Calculated properties

B3 MgSe, temperature: 300 / PBEsol / maximum directional κ_lat at T = 300 K from the phonon BTE with PBEsol force constants: 18.25 W m-1 K-1 / orientation-averaged κph at 300 K with all elements monoisotopic, from PBEsol Boltzmann transport: 19.54 W m-1 K-1 / four-phonon scattering fraction for heat-carrying phonons at 300 K (BTE, PBEsol): 18.0 % / Λ50 (PBEsol phonon BTE, 300 K): 67.0 nm / phonon thermal conductivity in the a direction at 300 K from the BTE with PBEsol force constants: 18.25 W m-1 K-1 / BTE-calculated LTC parallel to the b axis at 300 K using the PBEsol functional: 18.25 W m-1 K-1
tetragonal Sc5GeS4 [No. 87] / G0W0 from r2SCAN / hot-electron lifetime at 2 eV (G0W0): 3.0 fs / electron IMFP at 2 eV (G0W0): 0.6 nm / electron IMFP at 5 eV (G0W0): 0.4 nm / inelastic lifetime τ of 2 eV holes in the G0W0 approximation: 10.0 fs / hole IMFP at 2 eV (G0W0): 2.4 nm
Zr5Ge3 [P63/mcm] / r2SCAN / r2SCAN resistivity of a square wire of width 8 nm at 300 K, including any spin-orbit correction: 34.7 micro-ohm cm / Drude relaxation time at 300 K: 14.9 fs / electrical resistivity due to phonon scattering at 77 K in the Ziman approximation, using r2SCAN with any correction for spin-orbit interaction: 6.24 micro-ohm cm / plasma energy ħω_p (r2SCAN): 2.79 eV / (1/ρ)(dρ/dT) of the phonon-limited resistivity at 300 K in r2SCAN with any SOC correction: 0.365 % per K / r2SCAN electrical resistivity anisotropy ratio (max/min, including any SOC correction): 2.28
tetragonal CuHg2AlS4 [No. 82] / HSE06 / calculated direct band gap: 1.38 eV / calculated energy gap including spin-orbit interaction: 1.37 eV / mass per unit volume: 5.86 g cm⁻³ / E_hull (compound itself excluded from the hull): 7 meV per atom
Zr2AsS [R3m] / r2SCAN / degree of current spin polarization (negative when minority-spin dominated): 0.00 % / ωp,min over all directions: 3.06 eV / ħω_p (largest principal component): 4.40 eV / ρ × λ: 15.8 10⁻¹⁶ Ω m² / product of bulk resistivity and mean free path along the most favourable axis: 10.5 10⁻¹⁶ Ω m² / resistivity scaling figure of merit ρ0 × λ (worst axis): 21.2 10⁻¹⁶ Ω m²
tetragonal Hf4CN [No. 109] / r2SCAN+rVV10 / shear elastic modulus: 107 GPa / tensile modulus: 271 GPa
Zr2TlC MAX phase, (10-10) facet / r2SCAN / surface energy: 1.70 J/m2
monoclinic BiGaS3 [No. 11] / AMSET without the carriers' screening of phonons (r2SCAN's bands fitted to HSE06's, with spin-orbit coupling) / electron mobility at 600 K (AMSET): 9 cm²/(V s) / maximum n-type power factor at 600 K (AMSET): 3.9 μW/(cm K²) / AMSET thermopower at n = 10¹⁹ cm⁻³ and T = 600 K: -368 uV/K / zT_max (n-type, 600 K, assumed κ_lat): 0.21 / AMSET electron mobility along the second-best axis at 600 K: 10 cm²/(V s) / inverse electron lifetime due to polar phonons in the impurity-free crystal at 600 K: 277.1 per ps
monoclinic BiScSe3 [No. 11] / DD-r2SCANH with spin-orbit coupling / calculated bandgap energy: 0.96 eV
InSb-I / HSE06 / calculated direct band gap: 0.26 eV; vs experiment: band gap = 0.18 eV (cubic, 300 K)
monoclinic Sc8RuAg2 [No. 12], (10-1) facet / r2SCAN / WF: 3.45 eV
monoclinic KCaBiCl6 [No. 4], (001) facet / r2SCAN / surface energy: 0.16 J/m2
orthorhombic Nb2O5 [No. 59] / r2SCAN / formation enthalpy: -2.88 eV per atom; vs experiment: Nb2O5 (phase not stated): formation enthalpy = -1901 kJ/mol (298 K)
Ni4B2S6O25 [P-3] / Boltzmann equation in r2SCAN+U (remark: without scattering by spins) / ratio of maximum to minimum directional lattice thermal conductivity at 300 K from the Boltzmann transport equation with r2SCAN+U: 1.00 / lowest directional κL at 300 K (r2SCAN+U, phonon BTE): 4.19 W m-1 K-1 / average lattice thermal conductivity at 300 K (r2SCAN+U): 4.19 W m-1 K-1
orthorhombic Zr3PbO [No. 63] / Eliashberg theory (on r2SCAN's linear response, with PBEsol's spin-orbit correction) / Sommerfeld coefficient γ (r2SCAN, SOC-corrected where applicable): 19.24 mJ/(mol K²) / superconducting transition temperature from anisotropic Eliashberg theory in r2SCAN, including any correction for spin-orbit coupling: 12.3 K / electron-phonon coupling constant λ: 1.14 / Tc (isotropic Migdal–Eliashberg): 11.7 K / spread of the SC gap Δ(k) over the FS (r2SCAN, incl. any SOC correction): 33 % / intrinsic London penetration depth from r²SCAN, with any correction for spin-orbit coupling: 100 nm
triclinic Cu2ZnSiSeS3 [No. 1] / r2SCAN+rVV10 / formation enthalpy: -0.63 eV per atom